Task: estimate the ωB97X-D3(BJ) result for the reactant complex of the gas-phase abstraction Ru(MeCp)2 + OH → Ru(cyclo[C(CH2)CHCHCHCH])(MeCp) + H2O (doublet).
Answer: molar entropy at 298 K and 1 bar referenced to the isolated reactants -115.7 J/(mol K), Σq_Hirshfeld (atoms of reactant 1) 0.05 e and net spin population (α − β) on the first reactant moiety 0.01

Task: estimate the ωB97X-D3(BJ) result for an intermediate of the gas-phase addition MoO2(acac)2 + BH3 → MoH(O)(BH2O)(acac)2 (singlet, with both the old and the new bonds; acac: acetylacetonate).
Answer: molar entropy at 298 K and 1 bar referenced to the isolated reactants -163.0 J/(mol K), bond length d_Mo–B of the additional bond between the two reacting species 2.41 Å, order of the additional molybdenum-boron bond between the two reacting species from Mayer analysis 0.27 and Σq_Hirshfeld (atoms of reactant 1) 0.17 e

Q: What does ωB97X-D3(BJ) give for the product complex of the vapor-phase ligand redistribution Ti(CH$_{3}$)I$_{3}$ + Al(CH$_{3}$)$_{3}$ → Ti(CH$_{3}$)$_{2}$I$_{2}$ + Al(CH$_{3}$)$_{2}$I (singlet)?
A: The molar entropy at 298 K and 1 bar referenced to the isolated reactants is -162.5 J/(mol K), the bond length d_I–Al of the additional bond between the two reacting species is 2.63 Å, the order of the additional iodine-aluminum bond between the two reacting species from Mayer analysis is 0.62 and the Σq_Hirshfeld (atoms of reactant 1) is 0.06 e.

Task: estimate the ωB97X-D3(BJ) result for the initial complex formed between RhF$_{6}$ and CH$_{3}$OH in the gas phase before protolytic cleavage to Rh(CH$_{3}$O)F$_{5}$ and HF (quartet).
Answer: molar entropy at 298 K and 1 bar referenced to the isolated reactants -120.5 J/(mol K), Σq_Hirshfeld (atoms of reactant 1) -0.42 e and net spin population (α − β) on the first reactant moiety 2.00

Task: estimate the ωB97X-D3(BJ) result for the reactant complex of the gas-phase protolysis Cu(iPr-amd) + (CH3)2NNH2 → Cu(CH3N(CH3)NH) + HiPr-amd (singlet; HiPr-amd: N,N'-diisopropylacetamidine, iPr-amd: N,N'-diisopropylacetamidinate).
Answer: molar entropy at 298 K and 1 bar referenced to the isolated reactants -189.5 J/(mol K) and Σq_Hirshfeld (atoms of reactant 1) -0.15 e

Q: What does ωB97X-D3(BJ) give for the product complex of the gas-phase protolysis Ru(Me-amd)2(CO)2 + CH3CH(CH3)OH → Ru(CH3CH(CH3)O)(Me-amd)(CO)2 + HMe-amd (singlet; HMe-amd: N,N'-dimethylacetamidine, Me-amd: N,N'-dimethylacetamidinate)?
A: The molar entropy at 298 K and 1 bar referenced to the isolated reactants is -219.0 J/(mol K) and the Σq_Hirshfeld (atoms of reactant 1) is 0.21 e.

Task: estimate the ωB97X-D3(BJ) result for an intermediate of the gas-phase oxidative addition RhCp + PH3 → RhH(PH2)Cp (triplet, with both the old and the new bonds).
Answer: molar entropy at 298 K and 1 bar referenced to the isolated reactants -130.1 J/(mol K), Σq_Hirshfeld (atoms of reactant 1) 0.04 e and net spin population (α − β) on the first reactant moiety 1.69

Task: estimate the ωB97X-D3(BJ) result for the reactant complex of the gas-phase protolysis Ru(Me-amd)2(CO)2 + N2H4 → Ru(Me-amd)(NH2NH)(CO)2 + HMe-amd (singlet; HMe-amd: N,N'-dimethylacetamidine, Me-amd: N,N'-dimethylacetamidinate).
Answer: molar entropy at 298 K and 1 bar referenced to the isolated reactants -194.9 J/(mol K) and Σq_Hirshfeld (atoms of reactant 1) -0.12 e